Relaxed structures from a DFT study of interstitial O near the interface of SiO2 on Si3N4

They can include metastable forms and reference structures, such as a clean host or a free molecule. Learned potentials proposed many of the starting structures, and made any amorphous part.

A periodic cell (H11N81O76Si97, charge -2), relaxed in r2SCAN:
265
Lattice="11.3 0 0 0 11.3 0 0.0291 0.0511 25.4063" pbc="T T T"
O 6.303 10.176 0.139
Si 6.878 8.656 0.23
N 1.798 6.512 0.343
Si 3.206 9.76 0.292
O 10.52 10.618 0.304
O 8.993 5.925 0.357
N 10.714 7.899 0.41
Si 9.627 2.282 0.667
O 4.999 5.965 0.791
N 4.186 8.398 0.806
N 1.672 9.295 0.877
Si 1.15 2.051 1.037
O 11.072 2.977 0.951
Si 6.127 4.835 1.065
N 3.77 11.175 1.084
N 8.297 3.12 1.283
Si 3.476 3.864 1.313
Si 5.503 10.941 1.275
Si 10.007 6.645 1.384
N 6.261 1.068 1.615
O 2.553 2.572 1.664
N 5.085 3.547 1.719
N 9.259 0.889 1.815
N 6.632 8 1.827
Si 10.623 11.15 1.862
N 11.203 5.536 1.99
Si 1.525 6.162 1.954
Si 7.774 1.62 2.065
N 0.677 0.91 2.204
N 2.714 4.992 2.336
N 7.109 5.309 2.424
Si 5.03 8.442 2.36
Si 1.301 9.214 2.567
Si 5.514 2.189 2.717
Si 8.035 3.918 2.791
N 10.978 9.798 2.846
N 5.201 10.082 2.798
Si 7.396 6.953 2.94
N 9.153 7.128 2.893
H 10.265 9.079 2.929
Si 3.751 11.043 2.875
N 1.473 7.566 3.079
N 7.073 2.574 3.408
Si 10.98 4.631 3.436
H 3.626 6.909 3.458
N 2.381 10.203 3.507
N 4.301 1.29 3.626
N 0.879 3.442 3.737
N 9.493 3.859 3.725
N 4.408 7.505 3.68
Si 0.707 1.709 3.82
Si 2.384 4.261 3.844
H 9.716 1.841 4.075
N 10.468 1.29 4.454
Si 9.659 6.728 4.527
N 11.163 6.004 4.636
N 6.83 7.388 4.58
N 2.419 5.682 4.736
Si 1.342 6.931 4.723
N 1.954 1.152 4.903
N 3.432 3.534 4.989
Si 3.522 1.871 5.104
N 8.446 5.556 5.116
Si 1.893 10.723 5.095
H 7.415 2.463 5.209
Si 5.244 7.217 5.152
Si 9.038 4.018 5.449
N 0.329 10.407 5.672
Si 10.286 0.311 5.786
N 9.27 7.782 5.846
Si 7.79 6.847 5.92
N 8.073 2.706 5.961
Si 3.309 4.993 5.963
N 4.873 5.666 6.014
N 1.848 7.703 6.217
N 3.074 10.142 6.232
N 8.922 10.682 6.283
H 10.868 4.976 6.372
H 5.552 10.68 6.402
N 10.184 4.281 6.649
N 5.066 8.276 6.553
N 4.176 1.535 6.68
Si 3.354 8.521 6.801
Si 9.297 9.082 6.9
Si 4.283 11.13 6.965
N 10.743 0.847 7.319
N 2.279 5.161 7.373
Si 5.8 5.264 7.427
N 7.01 6.55 7.395
Si 0.363 10.633 7.381
Si 7.477 2.477 7.554
N 6.07 3.534 7.643
Si 1.826 6.787 7.745
N 7.701 9.155 7.752
Si 7.992 10.893 7.771
N 6.803 0.861 7.915
Si 6.331 8.13 7.861
N 10.763 9.28 7.954
Si 4.678 2.543 8.093
N 1.634 0.197 8.156
Si 10.258 3.778 8.246
N 0.593 3.143 8.273
N 3.171 7.678 8.323
Si 0.532 1.48 8.435
N 8.931 2.7 8.52
Si 1.961 4.053 8.638
N 4.22 10.835 8.689
N 4.907 5.532 8.839
N 3.272 3.079 8.886
N 0.581 6.942 8.941
Si 5.669 0.357 9.24
N 8.879 11.167 9.214
Si 0.241 8.598 9.312
Si 4.299 7 9.448
Si 2.598 10.955 9.449
N 5.62 8.132 9.463
Si 9.402 1.463 9.634
N 10.222 4.848 9.583
H 5.26 4.962 9.6
N 5.105 1.849 9.706
N 1.698 9.532 9.87
N 11.09 1.266 9.997
H 9.373 4.824 10.13
N 1.707 4.816 10.168
Si 0.246 5.728 10.212
N 6.472 10.63 10.292
Si 3.575 2.284 10.432
N 2.421 0.98 10.673
Si 8.051 11.166 10.713
N 10.904 8.675 10.896
Si 5.868 9.122 10.854
N 8.44 1.567 11.028
N 3.861 6.465 11.026
H 8.801 7.04 11.021
Si 0.637 0.852 11.42
Si 2.928 4.995 11.366
Si 1.182 9.194 11.478
N 3.681 3.458 11.717
N 11.157 6.239 11.835
Si 9.963 7.532 11.775
O 7.053 8.719 11.917
N 4.461 9.148 11.895
Si 3.778 7.602 12.326
N 0.957 10.658 12.286
N 8.703 10.729 12.255
N 2.039 7.979 12.385
Si 9.081 1.142 12.551
N 10.782 1.578 12.643
O 2.215 5.387 12.779
O 5.637 4.7 12.926
Si 1.144 6.593 12.941
Si 7.436 9.895 13.033
N 6.09 11.025 13.029
Si 4.557 3.51 13.278
N 9.591 8.146 13.319
Si 4.609 10.209 13.317
O 3.269 11.113 13.508
O 5.415 2.192 13.584
H 10.19 8.931 13.556
O 8.037 1.58 13.731
N 4.656 6.991 13.732
Si 1.712 10.73 13.822
O 7.47 6.706 13.889
Si 6.496 1.09 14.006
Si 6.026 5.904 13.955
Si 0.132 1.885 14.197
O 1.256 3.039 14.172
O 0.805 6.869 14.505
Si 8.409 7.893 14.55
O 0.914 0.532 14.64
O 3.628 3.732 14.616
O 1.539 9.385 14.662
N 7.544 9.384 14.669
N 4.82 9.47 14.859
Si 4.515 7.839 15.242
O 10.317 2.23 15.27
O 6.21 5.079 15.333
Si 2.277 3.276 15.441
O 6.33 0.443 15.488
Si 1.526 7.987 15.467
Si 6.229 10.103 15.668
O 3.035 7.551 15.809
O 9.19 7.732 15.945
O 2.434 1.857 16.248
O 5.643 7.3 16.268
O 1.556 4.385 16.425
O 10.504 5.734 16.835
Si 6.306 5.844 16.779
Si 10.235 1.977 16.895
O 0.816 8.22 16.881
O 8.771 1.574 17.2
Si 9.309 6.75 17.239
O 5.972 9.786 17.227
O 0.11 0.914 17.259
O 7.821 6.141 17.316
Si 1.708 0.88 17.398
Si 0.258 4.652 17.421
O 1.998 10.544 17.454
O 10.735 3.312 17.647
O 7.267 3.384 17.796
O 5.429 5.122 17.84
Si 1.22 9.255 18.088
O 7.129 0.381 18.363
O 4.482 2.982 18.357
Si 7.733 1.919 18.55
O 9.714 7.487 18.648
Si 5.889 10.755 18.561
O 4.495 0.258 18.695
O 11.092 9.706 18.711
O 2.288 1.509 18.758
Si 5.953 3.729 18.79
O 0.668 5.176 18.889
Si 3.883 1.707 19.11
O 2.083 8.407 19.193
Si 9.986 8.839 19.524
O 9.017 1.609 19.634
O 6.544 2.39 19.705
O 8.553 9.512 19.776
O 6.016 9.846 19.925
O 5.948 4.791 20.123
O 3.873 6.628 20.185
Si 0.766 5.001 20.491
Si 2.533 7.487 20.469
O 3.871 2.053 20.696
O 1.82 3.811 20.757
Si 7.361 9.876 20.822
Si 4.931 5.645 20.974
O 1.353 6.456 20.963
O 10.635 8.779 21.037
Si 8.921 1.07 21.123
O 10.66 4.593 21.271
O 7.673 0.045 21.454
O 10.21 0.12 21.536
Si 3.173 3.261 21.469
O 2.87 8.505 21.712
O 4.048 4.571 21.844
O 8.964 2.429 22.038
O 5.751 6.595 22.006
O 7.267 8.768 22.027
Si 10.81 10.034 22.08
Si 10.037 3.573 22.412
O 1.09 10.325 22.379
Si 6.803 7.447 22.845
O 2.722 2.562 22.851
Si 2.164 9.256 22.934
O 11.293 2.72 22.973
O 8.088 6.53 23.274
O 10.111 9.519 23.463
Si 1.413 2.986 23.643
O 9.344 4.357 23.681
O 1.425 4.67 23.762
O 1.265 8.186 23.782
O 3.672 6.586 24
O 3.198 9.864 24.056
Si 8.334 5.389 24.402
N 6.122 7.817 24.395
Si 2.534 5.544 24.561
H 9.543 1.845 24.704
O 1.486 1.925 24.887
O 6.922 4.792 25.011
Si 9.962 9.308 25.044
Si 4.71 7.201 25.115
O 3.358 4.286 25.179
Si 1.07 8.023 25.366
O 8.452 8.935 25.374

A periodic cell (H11N81O76Si97, charge -1, net moment 1 μB), relaxed in r2SCAN:
265
Lattice="11.3 0 0 0 11.3 0 0.0291 0.0511 25.4063" pbc="T T T"
O 6.307 10.166 0.144
Si 6.878 8.646 0.246
N 1.8 6.492 0.344
Si 3.211 9.748 0.304
O 10.519 10.603 0.3
O 8.999 5.913 0.351
N 10.721 7.879 0.421
Si 9.627 2.269 0.665
O 4.999 5.95 0.792
N 4.187 8.386 0.815
O 11.078 2.96 0.928
N 1.673 9.283 0.875
Si 1.154 2.035 1.033
Si 6.128 4.821 1.07
N 3.773 11.165 1.088
N 8.301 3.112 1.281
Si 3.478 3.849 1.314
Si 5.506 10.931 1.282
Si 10.008 6.627 1.393
N 6.263 1.059 1.614
O 2.555 2.557 1.658
N 5.088 3.534 1.719
N 9.26 0.878 1.806
N 6.63 7.987 1.834
Si 10.623 11.139 1.861
N 11.204 5.518 1.993
Si 1.526 6.146 1.958
Si 7.776 1.611 2.065
N 0.678 0.898 2.199
N 2.717 4.977 2.335
N 7.112 5.298 2.423
Si 5.03 8.433 2.372
Si 1.301 9.203 2.569
Si 5.517 2.178 2.72
Si 8.038 3.908 2.792
N 10.978 9.787 2.843
N 5.204 10.073 2.803
Si 7.396 6.94 2.947
N 9.153 7.116 2.894
H 10.264 9.07 2.935
Si 3.753 11.034 2.881
N 1.472 7.553 3.076
N 7.077 2.563 3.407
Si 10.981 4.62 3.442
H 3.624 6.9 3.464
N 2.381 10.192 3.507
N 4.303 1.282 3.628
N 0.88 3.431 3.736
N 9.494 3.849 3.727
N 4.404 7.498 3.687
Si 0.708 1.699 3.818
Si 2.385 4.25 3.846
H 9.72 1.851 4.079
N 10.466 1.279 4.444
Si 9.659 6.72 4.53
N 11.162 5.995 4.637
N 6.828 7.381 4.582
N 2.417 5.674 4.734
Si 1.341 6.923 4.723
N 1.955 1.143 4.901
N 3.433 3.527 4.992
Si 3.521 1.864 5.105
N 8.442 5.549 5.114
Si 1.891 10.715 5.094
H 7.414 2.454 5.205
Si 5.242 7.21 5.156
Si 9.033 4.012 5.449
N 0.326 10.402 5.668
Si 10.281 0.305 5.779
N 9.269 7.775 5.847
Si 7.788 6.84 5.922
N 8.068 2.699 5.959
Si 3.307 4.988 5.963
N 4.87 5.662 6.018
N 1.846 7.699 6.214
N 3.071 10.138 6.233
N 8.918 10.677 6.277
H 10.861 4.978 6.368
H 5.551 10.673 6.405
N 10.179 4.281 6.648
N 5.064 8.272 6.556
N 4.173 1.529 6.682
Si 3.351 8.517 6.798
Si 9.294 9.078 6.897
Si 4.281 11.125 6.964
N 10.739 0.846 7.311
N 2.276 5.16 7.373
Si 5.796 5.261 7.43
N 7.007 6.545 7.398
Si 0.359 10.632 7.376
Si 7.471 2.475 7.551
N 6.066 3.532 7.645
Si 1.822 6.786 7.743
N 7.698 9.153 7.751
Si 7.987 10.89 7.761
N 6.798 0.858 7.916
Si 6.329 8.127 7.858
N 10.76 9.28 7.952
Si 4.674 2.542 8.09
N 1.63 0.197 8.152
Si 10.252 3.779 8.244
N 0.587 3.144 8.272
N 3.164 7.678 8.323
Si 0.527 1.481 8.422
N 8.926 2.701 8.514
Si 1.956 4.052 8.635
N 4.217 10.833 8.691
N 4.903 5.53 8.844
N 3.266 3.079 8.885
N 0.577 6.942 8.942
Si 5.664 0.358 9.238
N 8.876 11.165 9.205
Si 0.237 8.598 9.306
Si 4.294 7.001 9.443
Si 2.595 10.955 9.443
N 5.615 8.132 9.463
Si 9.398 1.463 9.62
N 10.216 4.846 9.584
H 5.262 4.965 9.605
N 5.1 1.849 9.708
N 1.694 9.534 9.871
N 11.085 1.267 9.987
H 9.363 4.829 10.124
N 1.7 4.815 10.168
Si 0.239 5.728 10.207
N 6.467 10.633 10.294
Si 3.569 2.285 10.426
N 2.415 0.981 10.673
Si 8.048 11.167 10.699
Si 5.861 9.125 10.846
N 10.897 8.679 10.893
N 8.433 1.569 11.014
N 3.853 6.473 11.028
H 8.79 7.044 11.026
Si 0.638 0.856 11.4
Si 2.919 5.002 11.36
Si 1.172 9.201 11.474
N 3.674 3.464 11.715
N 11.152 6.242 11.835
Si 9.96 7.536 11.768
O 7.038 8.723 11.923
N 4.454 9.158 11.896
N 8.697 10.735 12.249
Si 3.764 7.615 12.318
N 0.944 10.665 12.284
N 2.03 7.991 12.394
Si 9.074 1.149 12.532
N 10.776 1.585 12.627
O 2.212 5.397 12.781
O 5.634 4.713 12.919
Si 1.136 6.6 12.937
Si 7.425 9.91 13.019
N 6.079 11.04 13.03
Si 4.549 3.523 13.262
N 9.598 8.157 13.317
Si 4.597 10.223 13.308
H 10.181 8.961 13.531
O 3.258 11.125 13.512
O 5.411 2.214 13.596
O 8.036 1.593 13.721
N 4.653 7.01 13.734
Si 1.7 10.741 13.813
Si 6.023 5.929 13.925
O 7.468 6.727 13.886
Si 6.494 1.105 13.992
Si 0.124 1.893 14.169
O 1.238 3.057 14.166
O 0.8 6.874 14.508
Si 8.411 7.918 14.534
O 0.911 0.551 14.638
O 3.623 3.752 14.61
O 1.524 9.405 14.669
N 7.542 9.404 14.66
N 4.814 9.494 14.866
O 10.302 2.233 15.247
Si 4.5 7.864 15.234
O 6.212 5.117 15.32
Si 2.27 3.292 15.418
O 6.341 0.468 15.487
Si 1.514 8.001 15.458
Si 6.233 10.127 15.648
O 3.026 7.571 15.809
O 9.163 7.758 15.949
O 2.446 1.874 16.235
O 5.612 7.336 16.298
O 1.544 4.381 16.427
Si 6.311 5.904 16.742
O 10.496 5.758 16.821
Si 10.253 1.993 16.859
O 0.809 8.238 16.879
O 8.783 1.56 17.188
Si 9.308 6.776 17.231
O 6.009 9.821 17.224
O 0.117 0.945 17.258
O 7.819 6.137 17.314
Si 1.716 0.898 17.373
Si 0.242 4.669 17.406
O 1.998 10.568 17.458
O 10.681 3.342 17.62
O 5.475 5.086 17.784
O 7.383 3.391 18.029
Si 1.213 9.272 18.082
O 4.637 2.869 18.34
O 7.035 0.464 18.435
Si 7.887 1.829 18.578
O 9.702 7.502 18.646
Si 5.864 10.731 18.577
O 2.294 1.554 18.734
O 11.086 9.725 18.708
O 4.461 0.215 18.76
Si 5.919 3.821 18.802
O 0.648 5.176 18.879
Si 3.871 1.686 19.109
O 2.075 8.431 19.191
Si 9.993 8.848 19.528
O 9.113 1.475 19.64
O 6.785 2.569 19.775
O 8.567 9.54 19.781
O 6.034 9.827 19.928
O 5.843 4.807 20.129
O 3.838 6.635 20.179
Si 0.757 5.01 20.482
Si 2.504 7.509 20.47
O 3.932 2.13 20.667
O 1.839 3.833 20.719
Si 7.374 9.866 20.839
O 1.328 6.471 20.949
Si 4.872 5.686 21.021
O 10.645 8.763 21.033
Si 8.972 1.024 21.169
O 10.662 4.584 21.261
O 7.667 0.058 21.446
Si 3.163 3.287 21.476
O 10.226 0.081 21.607
O 2.875 8.502 21.713
O 4.02 4.598 21.894
O 8.98 2.427 21.997
O 5.747 6.627 21.995
O 7.285 8.767 22.039
Si 10.831 9.983 22.116
Si 10.045 3.572 22.414
O 1.105 10.302 22.393
O 2.7 2.53 22.813
Si 6.807 7.449 22.866
O 11.295 2.713 22.967
Si 2.181 9.238 22.956
O 8.081 6.512 23.267
O 10.121 9.457 23.477
Si 1.415 2.971 23.647
O 9.333 4.346 23.667
O 1.442 4.654 23.745
O 1.28 8.163 23.787
O 3.678 6.576 24.003
O 3.217 9.85 24.063
Si 8.33 5.378 24.408
N 6.121 7.811 24.404
Si 2.541 5.531 24.566
H 9.533 1.838 24.7
O 1.501 1.908 24.88
O 6.919 4.781 25.008
Si 4.709 7.191 25.127
Si 9.966 9.282 25.065
O 3.36 4.266 25.176
Si 1.076 8.006 25.374
O 8.452 8.913 25.377

A periodic cell (H11N81O76Si97, charge -1, net moment 1 μB), relaxed in r2SCAN:
265
Lattice="11.3 0 0 0 11.3 0 0.0291 0.0511 25.4063" pbc="T T T"
O 6.322 10.138 0.146
Si 6.888 8.617 0.249
N 1.821 6.468 0.35
Si 3.233 9.727 0.31
O 10.527 10.576 0.301
O 9.028 5.88 0.356
N 10.748 7.849 0.441
Si 9.64 2.249 0.663
O 5.012 5.921 0.791
N 4.202 8.361 0.819
O 11.092 2.941 0.915
N 1.691 9.266 0.872
Si 1.169 2.018 1.024
Si 6.144 4.796 1.07
N 3.792 11.145 1.092
N 8.316 3.093 1.283
Si 3.493 3.828 1.315
Si 5.524 10.907 1.286
Si 10.027 6.6 1.406
N 6.281 1.036 1.616
O 2.567 2.537 1.656
N 5.104 3.509 1.715
N 9.274 0.859 1.8
N 6.638 7.961 1.836
Si 10.637 11.122 1.86
N 11.223 5.494 2.002
Si 1.543 6.124 1.964
Si 7.791 1.591 2.067
N 0.691 0.882 2.191
N 2.736 4.957 2.338
N 7.125 5.277 2.424
Si 5.041 8.411 2.377
Si 1.315 9.186 2.568
Si 5.532 2.156 2.721
Si 8.052 3.889 2.794
N 10.993 9.77 2.842
N 5.218 10.052 2.807
N 9.163 7.098 2.896
H 10.279 9.055 2.936
Si 3.768 11.017 2.887
Si 7.406 6.919 2.952
N 1.484 7.537 3.072
N 7.092 2.544 3.407
Si 10.992 4.608 3.455
H 3.631 6.879 3.466
N 2.392 10.178 3.507
N 4.318 1.266 3.631
N 0.89 3.417 3.737
N 9.502 3.84 3.735
N 4.408 7.481 3.689
Si 0.718 1.686 3.812
Si 2.396 4.235 3.849
H 9.736 1.864 4.082
N 10.472 1.269 4.431
Si 9.666 6.714 4.537
N 11.168 5.988 4.643
N 6.831 7.37 4.581
N 2.421 5.662 4.732
Si 1.348 6.914 4.721
N 1.965 1.135 4.893
N 3.443 3.518 4.995
Si 3.53 1.855 5.106
N 8.447 5.546 5.117
Si 1.895 10.709 5.093
H 7.419 2.445 5.207
Si 5.247 7.201 5.159
Si 9.034 4.008 5.454
N 0.328 10.406 5.665
Si 10.282 0.308 5.776
N 9.271 7.776 5.847
Si 7.792 6.838 5.925
N 8.069 2.697 5.962
Si 3.309 4.982 5.966
N 4.871 5.658 6.022
N 1.849 7.698 6.204
N 3.072 10.138 6.235
N 8.917 10.681 6.276
H 10.865 4.973 6.371
H 5.549 10.669 6.418
N 10.181 4.279 6.65
N 5.067 8.27 6.551
N 4.175 1.528 6.685
Si 3.354 8.517 6.791
Si 9.295 9.082 6.895
Si 4.279 11.125 6.974
N 10.738 0.853 7.306
N 2.272 5.164 7.372
Si 5.797 5.263 7.436
N 7.009 6.548 7.4
Si 0.361 10.64 7.374
Si 7.468 2.478 7.554
N 6.063 3.535 7.647
Si 1.819 6.791 7.738
N 7.7 9.157 7.75
Si 7.986 10.895 7.764
N 6.795 0.863 7.917
Si 6.33 8.131 7.859
N 10.761 9.288 7.945
Si 4.67 2.547 8.093
N 1.627 0.206 8.154
Si 10.249 3.784 8.248
N 0.582 3.15 8.276
N 3.16 7.687 8.315
Si 0.521 1.487 8.425
N 8.92 2.708 8.516
Si 1.95 4.059 8.637
N 4.211 10.841 8.699
N 4.902 5.538 8.847
N 3.26 3.085 8.882
N 0.575 6.951 8.937
Si 5.659 0.37 9.241
N 8.874 11.175 9.207
Si 0.236 8.609 9.302
Si 4.287 7.011 9.438
Si 2.589 10.966 9.449
N 5.609 8.143 9.459
Si 9.389 1.474 9.626
N 10.209 4.856 9.581
H 5.257 4.978 9.614
N 5.094 1.859 9.712
N 1.688 9.546 9.873
N 11.076 1.278 9.991
H 9.348 4.863 10.107
N 1.689 4.821 10.166
Si 0.233 5.739 10.204
N 6.463 10.644 10.292
Si 3.56 2.297 10.428
N 2.405 0.993 10.675
Si 8.042 11.176 10.7
Si 5.844 9.143 10.842
N 10.885 8.698 10.88
N 8.422 1.58 11.017
N 3.824 6.497 11.013
H 8.78 7.063 11.001
Si 0.628 0.873 11.406
Si 2.908 5.018 11.36
Si 1.152 9.222 11.473
N 3.656 3.474 11.715
N 11.139 6.261 11.826
Si 9.945 7.554 11.752
O 7.015 8.741 11.924
N 4.428 9.194 11.875
Si 3.739 7.648 12.297
N 0.924 10.684 12.29
N 8.684 10.747 12.251
N 2.008 8.017 12.394
Si 9.059 1.159 12.536
N 10.759 1.604 12.639
O 2.195 5.416 12.776
O 5.602 4.752 12.853
Si 1.12 6.62 12.934
Si 7.41 9.924 13.02
N 6.065 11.062 13.036
Si 4.549 3.552 13.258
N 9.584 8.181 13.292
Si 4.582 10.24 13.306
H 10.175 8.976 13.514
O 3.241 11.141 13.518
O 5.419 2.25 13.616
O 8.03 1.597 13.735
N 4.631 7.048 13.686
O 7.467 6.745 13.838
Si 1.683 10.759 13.819
Si 6.001 5.976 13.864
Si 6.483 1.12 14.008
Si 0.105 1.918 14.179
O 1.188 3.11 14.186
O 0.782 6.895 14.505
Si 8.406 7.922 14.515
O 0.909 0.585 14.645
O 3.599 3.764 14.597
O 1.492 9.429 14.681
N 7.535 9.411 14.657
N 4.799 9.502 14.856
O 6.144 5.148 15.226
Si 4.511 7.854 15.22
O 10.28 2.241 15.274
Si 2.242 3.356 15.417
O 6.343 0.463 15.502
Si 1.513 8.014 15.454
Si 6.219 10.112 15.638
O 3.023 7.581 15.784
O 9.219 7.774 15.9
O 5.649 7.316 16.22
O 2.363 1.948 16.271
O 1.555 4.491 16.405
Si 6.312 5.792 16.727
Si 10.272 2.078 16.885
O 10.436 5.761 16.851
O 0.825 8.239 16.892
Si 9.275 6.838 17.227
O 5.999 9.801 17.219
O 0.056 0.949 17.302
O 8.74 1.86 17.256
O 6.757 4.142 17.294
O 7.748 6.361 17.347
Si 1.674 0.918 17.385
Si 0.27 4.754 17.408
O 1.977 10.59 17.445
O 10.806 3.372 17.653
O 5.116 5.314 17.754
Si 1.228 9.279 18.087
O 4.616 2.891 18.353
O 7.177 0.297 18.488
O 9.733 7.538 18.64
Si 5.898 10.671 18.588
O 2.31 1.516 18.749
Si 8.007 1.641 18.676
Si 5.913 3.865 18.673
O 11.115 9.744 18.739
O 4.552 0.244 18.753
O 0.684 5.256 18.881
Si 3.888 1.681 19.106
O 2.106 8.446 19.197
O 7.057 2.77 19.271
Si 10.025 8.853 19.549
O 9.215 1.291 19.703
O 8.601 9.536 19.84
O 5.88 4.789 20.04
O 6.045 9.786 19.956
O 3.883 6.636 20.16
Si 0.797 5.028 20.478
Si 2.551 7.511 20.465
O 3.955 2.099 20.669
O 1.872 3.836 20.691
Si 7.386 9.841 20.872
Si 4.922 5.665 20.967
O 1.385 6.473 20.972
O 10.689 8.741 21.047
Si 9.017 0.956 21.262
O 10.699 4.584 21.252
Si 3.191 3.277 21.454
O 7.672 11.336 21.495
O 2.934 8.495 21.714
O 4.08 4.573 21.843
O 10.248 11.34 21.755
O 9.004 2.421 21.969
O 5.807 6.577 21.962
O 7.3 8.746 22.07
Si 10.874 9.92 22.167
Si 10.075 3.568 22.4
O 1.143 10.264 22.419
O 2.723 2.538 22.799
O 11.319 2.7 22.949
Si 6.827 7.412 22.872
Si 2.23 9.205 22.966
O 8.109 6.492 23.278
O 10.161 9.359 23.505
Si 1.437 2.962 23.638
O 9.353 4.325 23.656
O 1.457 4.644 23.737
O 1.328 8.125 23.791
O 3.698 6.548 24
O 3.259 9.826 24.071
Si 8.355 5.353 24.414
N 6.134 7.778 24.404
Si 2.556 5.512 24.567
H 9.54 1.822 24.696
O 1.521 1.897 24.869
O 6.941 4.759 25.009
Si 4.722 7.165 25.131
Si 9.982 9.24 25.092
O 3.368 4.242 25.175
Si 1.1 7.982 25.378
O 8.466 8.876 25.394
